Computed values

clean Ru(0001) vs. amorphous SiO2 with 4.1 OH/nm², initial uptake of (tert-butylimido)tris(dimethylamido)tantalum with no inhibitor, precursor partial pressure 10 Pa by transition-state theory on rev-vdW-DF2//r²SCAN+rVV10 (no better than guessing on published processes) (remark: this method missed its lab check on sticking probabilities; first steps on ideal surfaces, not a film's selectivity; one patch of a glass that a learned potential made; the slab has a lower form; this approach missed its lab check on selectivity; uptake on Ru(0001) may be too high) -> log10 of the uptake rate on Ru(0001) over that on SiO2 (150 °C) 0.0, log10 of the uptake rate on Ru(0001) over that on SiO2 (250 °C) 0.0, log10 of the uptake rate on Ru(0001) over that on SiO2 (350 °C) 0.1